First-principles data

monoclinic Ga₄O₉V₂ in C2/m; HSE06; theoretical Eg: 3.28 eV
orthorhombic BS₃Tb in Pna2₁; HSE06 (remark: 4f levels left out); theoretical Eg: 3.31 eV
monoclinic C₂CdO₄ in P2₁/c; HSE06; theoretical Eg: 5.13 eV
tetragonal AlBrCa₂O₃ in P4/nmm; HSE06; theoretical Eg: 5.69 eV
rhombohedral As₂BaCa₂O₈ in R3̄; G0W0 with spin-orbit coupling; theoretical Eg: 7.09 eV
Li3Zn2SbO6 in C2/m; HSE06; theoretical Eg: 4.61 eV
orthorhombic AsCdPSn in I2₁2₁2₁; HSE06; theoretical Eg: 0.68 eV
monoclinic Cd₂O₆SbSc in P2₁/c; r2SCAN; theoretical Eg: 2.73 eV